First-principles data

Calculations on BiYO2S (P2_1/m) with r²SCAN yield an elastic constant (C44) of 54.3 GPa, an elastic constant (C55) of 39.0 GPa, an elastic constant (C66) of 21.8 GPa, an elastic constant (C15) of -5.1 GPa, an elastic constant (C25) of -7.4 GPa and an elastic constant (C35) of -17.4 GPa.
Calculations on AuPt4Ni (P4/mmm) with r²SCAN yield an elastic constant (C11) of 381 GPa, an elastic constant (C12) of 149 GPa, an elastic constant (C13) of 194 GPa, an elastic constant (C33) of 287 GPa, an elastic constant (C44) of 63.2 GPa and an elastic constant (C66) of 53.7 GPa.
With r2SCAN+U, we obtain for MnRbF4 (P2_1/c) an elastic constant (C44) of 17.6 GPa, an elastic constant (C55) of 22.7 GPa, an elastic constant (C66) of 13.5 GPa, an elastic constant (C15) of 3.6 GPa, an elastic constant (C25) of 1.4 GPa and an elastic constant (C35) of -1.3 GPa.
With r²SCAN, we obtain for NbTa2Sb (Ama2) an elastic constant (C11) of 376 GPa, an elastic constant (C12) of 105 GPa, an elastic constant (C13) of 105 GPa, an elastic constant (C22) of 307 GPa, an elastic constant (C23) of 165 GPa and an elastic constant (C33) of 308 GPa.
With r²SCAN, we obtain for Ca5Si3F (I4/mcm) an elastic constant (C11) of 101 GPa, an elastic constant (C12) of 22.2 GPa, an elastic constant (C13) of 29.7 GPa, an elastic constant (C33) of 80.1 GPa, an elastic constant (C44) of 39.7 GPa and an elastic constant (C66) of 37.1 GPa.
With r²SCAN, we obtain for Ga3Pt2MgCa2 (Cm) an elastic constant (C44) of 57.9 GPa, an elastic constant (C55) of 25.4 GPa, an elastic constant (C66) of 29.1 GPa, an elastic constant (C15) of -3.1 GPa, an elastic constant (C25) of 5.1 GPa and an elastic constant (C35) of -0.4 GPa.
Calculations on Cu3Gd3Sb4 (I-43d) with r²SCAN yield an elastic constant (C11) of 153 GPa, an elastic constant (C12) of 44.2 GPa and an elastic constant (C44) of 53.3 GPa.
With r²SCAN, we obtain for AlCu2La (P6_3/mmc) an elastic constant (C11) of 151 GPa, an elastic constant (C12) of 59.0 GPa, an elastic constant (C13) of 47.3 GPa, an elastic constant (C33) of 104 GPa and an elastic constant (C44) of 5.8 GPa.